Calculated properties

crystal	space group	functional	bulk modulus [GPa]
hexagonal ordered Zr₀.₅Ti₀.₅Al₃	P6̄m2	PET-OMat-S (machine-learned potential)	97
rhombohedral calcium lead telluride CaPbTe₂	R3̄m	LDA	46